Calculated properties

Formula  Symmetry  Method  Result
Ba2F7Zn  C2/c  r2SCAN  logarithmic volume derivative of the magnetic moment 0.06; modulus of hydrostatic compression 43.6 GPa
FeHf2LaN4  Cmcm  r2SCAN  mean atoms-in-molecules (AIM) basin volume for La 18.1 Å^3; mean atoms-in-molecules (AIM) basin volume for Fe 9.5 Å^3; mean atoms-in-molecules (AIM) basin volume for Hf 10.9 Å^3; mean atoms-in-molecules (AIM) basin volume for N 13.0 Å^3
BaCs2Cu2F7  I4/mmm  r2SCAN  me* 6.80 m_0
AgBr4Cs2Cu  Fddd  r2SCAN+rVV10  me* 0.36 m_0
As2BaLi4  R-3m  HSE06  theoretical lowest direct bandgap 1.79 eV; theoretical fundamental gap including spin–orbit effects 1.15 eV
CuS4SnTl2  I-4  r2SCAN+rVV10  theoretical bandgap energy 0.32 eV
Pd4Pt4Sb  I4/mmm  r2SCAN  absorptive part of the interband relative permittivity at 0.5 eV 109; absorptive part of the interband relative permittivity at 0.75 eV 79; absorptive part of the interband relative permittivity at 1 eV 55; absorptive part of the interband relative permittivity at 1.25 eV 41; absorptive part of the interband relative permittivity at 1.5 eV 32; absorptive part of the interband relative permittivity at 2 eV 23
As2K  C2/m  r2SCAN+rVV10  shear modulus 14.2 GPa; elastic modulus 36.2 GPa; Poisson's ratio ν 0.28; mass density 3.68 g/cm3; modulus of hydrostatic compression 25.5 GPa; universal anisotropy index (5G_V/GR + KV/KR − 6) 1.9
InPt5Si  P4/mmm  r2SCAN  real relative permittivity (n² − k²) at 633 nm -1.7; dielectric loss factor ε″ at 633 nm wavelength 25
NaLi2AlF6  R3  r2SCAN  energy above the convex hull 25 meV atom⁻¹; crystal binding energy relative to isolated atoms 4.75 eV atom⁻¹; mass density 2.89 g/cm3
KPrSe4Si  P21  r2SCAN+rVV10 shifted to the HSE06 gap  n (λ = 589 nm, E nearly ⊥ ab) 2.39; nb(589 nm) 2.46; index of refraction at 589 nm along a principal axis tilted 7° from a 2.51
Ca2Ge3Pd4Sn  P-4m2  r2SCAN  plasma energy 5.03 eV; rms electron group velocity at EF 6.72 ×10⁵ m/s; ρ·λ 13.3 ×10⁻¹⁶ Ω m²; lowest Drude plasma frequency 2.73 eV; largest principal plasma frequency 5.85 eV; product of bulk resistivity and mean free path (ρ0λ) along the optimal axis 9.77 ×10⁻¹⁶ Ω m²
AsN3Ti4  P63/mmc  r2SCAN  absorption cross section per unit volume of a small sphere in water from 400 to 700 nm 23 μm²/μm³; absorption cross section per unit volume of a small sphere in water from 700 to 1350 nm 3.2 μm²/μm³
C4FeK2O4  Fddd  r2SCAN  bulk modulus K 23 GPa
YInSn  P3m1  r2SCAN  principal EFG component Vzz at the Y site 2.50 ×10²¹ V/m²; quadrupole asymmetry parameter for yttrium 0.00; principal EFG component Vzz at the In site 1.27 ×10²¹ V/m²; quadrupole asymmetry parameter for indium 0.00; magnitude of e²qQ/h at the In site 23.6 MHz; maximum indium nuclear quadrupole resonance (NQR) frequency 3.94 MHz
Au5GaZn6  Cmmm  r2SCAN  Au 5d orbital occupancy per atom 9.8; normalized first moment of the occupied Au 5d projected density of states about EF -5.27 eV; Zn 3d orbital occupancy per atom 10; normalized first moment of the occupied Zn 3d projected density of states about EF -8.02 eV; Ga 4s orbital occupancy per atom 1.7; normalized first moment of the occupied Ga 4s projected density of states about EF -6.42 eV